First-principles data

tetragonal In2PBi (I-42d) was studied in r2SCAN, where its V/N equals 31.4 Å^3/atom.